When a substitutional strontium impurity at the potassium site in tetragonal ordered K0.5Na0.5LiS (space group #99) (substituted fraction x = 1/4) is calculated with PBEsol, the calculated maximum bandgap in the neighbourhood of the Fermi energy is 2.598 eV and the calculated energy of the lowest unoccupied state relative to the highest occupied state is 0.000 eV.
When triclinic K3H2GeNO3 (space group #2) is calculated with r²SCANh, the calculated maximum bandgap in the neighbourhood of the Fermi energy is 4.687 eV and the calculated energy of the lowest unoccupied state relative to the highest occupied state is 4.687 eV.
We ran HSE06 on cubic ordered Hf0.25Ti0.75NiSi (space group #215) and found that its calculated maximum bandgap in the neighbourhood of the Fermi energy is 0.991 eV and its calculated energy of the lowest unoccupied state relative to the highest occupied state is 0.991 eV.
We ran r²SCAN+D3(BJ) on a neutral N-on-Ag antisite in AgCN4H4 (space group P-1) (40-atom cell) and found that its calculated maximum bandgap in the neighbourhood of the Fermi energy is 1.812 eV and its calculated energy of the lowest unoccupied state relative to the highest occupied state is 0.774 eV.
When a substitutional oxygen impurity at the fluorine site in trigonal TiInNaF6 (space group #149) (substituted fraction x = 1/18) is calculated with r²SCAN (remark: doubtful), the calculated maximum bandgap in the neighbourhood of the Fermi energy is 1.312 eV.
When a substitutional manganese impurity at the vanadium site in shcherbinaite (vanadia) (dopant: Mn, 12.5%) is calculated with r²SCAN0 (remark: doubtful), the calculated maximum bandgap in the neighbourhood of the Fermi energy is 4.424 eV. Measurements on undoped V2O5 (Pmmn) find a band gap of 2.3 eV.
We ran DD-RSH-CAM on a substitutional germanium impurity at the arsenic site in triclinic VAg2AsO6 (space group #2) (substituted fraction x = 1/4) and found that its calculated maximum bandgap in the neighbourhood of the Fermi energy is 2.545 eV, its calculated energy of the lowest unoccupied state relative to the highest occupied state is 1.365 eV, its total magnetic moment per cell is 1 μ_B and its highest spin moment of any atom is 0.318 μ_B.
We ran r²SCAN on orthorhombic HgCd2S2Se (space group #44) and found that its calculated maximum bandgap in the neighbourhood of the Fermi energy is 0.645 eV and its calculated energy of the lowest unoccupied state relative to the highest occupied state is 0.645 eV.
We ran r²SCAN on a substitutional sulfur impurity at the tellurium site (site 2 of 2) in hexagonal Cd3SeTe2 (space group #186) (substituted fraction x = 1/12) and found that its calculated maximum bandgap in the neighbourhood of the Fermi energy is 0.755 eV and its calculated energy of the lowest unoccupied state relative to the highest occupied state is 0.755 eV.
We ran AM05 on a neutral Cd-on-Zn antisite in MgCdZnO3 (space group C2/m) (36-atom cell) and found that its calculated maximum bandgap in the neighbourhood of the Fermi energy is 0.557 eV and its calculated energy of the lowest unoccupied state relative to the highest occupied state is 0.557 eV.
When orthorhombic Si2CN4 (space group #41) is calculated with B1WC, the calculated maximum bandgap in the neighbourhood of the Fermi energy is 5.679 eV and the calculated energy of the lowest unoccupied state relative to the highest occupied state is 5.679 eV.
When a neutral magnesium vacancy (site 3 of 4) in monoclinic ordered Mg0.8Cd0.2Te (space group #8) (30 atoms/cell) is calculated with HSE06 (remark: doubtful: the moment doesn't fit the electron count, so bands are partly filled on this k-mesh), the calculated maximum bandgap in the neighbourhood of the Fermi energy is 2.140 eV, the calculated energy of the lowest unoccupied state relative to the highest occupied state is 0.000 eV, the total magnetic moment per cell is 1 μ_B and the highest spin moment of any atom is 0.367 μ_B.